Simulation summary

| Compound | Case | Theory | Remark | Highest harmonic vibrational frequency of H [1/cm] | Bader charge of H [e] |
|---|---|---|---|---|---|
| H interstitial in low-density amorphous InGaZnO4 (5.24 g/cm³) | q = -1, H–In = 1.79 Å, nearest O at 2.79 Å from H | r2SCAN | a learned potential made the glass; this method's wavenumbers just missed their lab check | 1505 | -0.42 |